First-principles data

* CaCuAl in Pnma: DFT-r2SCAN V_zz at the Ca nucleus 1.83 ×10²¹ V/m², calcium electric field gradient (EFG) asymmetry parameter 0.14, Ca quadrupolar coupling constant C_Q (absolute value) 1.80 MHz, highest-frequency Ca NQR line 0.386 MHz, V_zz at the Cu nucleus 4.79 ×10²¹ V/m², copper electric field gradient (EFG) asymmetry parameter 0.09
* V2Rh2Pd in P4/mbm: DFT-r2SCAN magnetic moment per atom 0.00 μB/atom
* LaAg2F8 in I422: DFT-r2SCAN ΔE_f -2.36 eV/atom
* CaMnFeF6 in P42nm: r2SCAN+U V_zz at the Ca nucleus 2.71 ×10²¹ V/m², calcium electric field gradient (EFG) asymmetry parameter 0.29, Ca quadrupolar coupling constant C_Q (absolute value) 2.67 MHz, highest-frequency Ca NQR line 0.568 MHz, V_zz at the Mn nucleus 3.02 ×10²¹ V/m², manganese electric field gradient (EFG) asymmetry parameter 0.42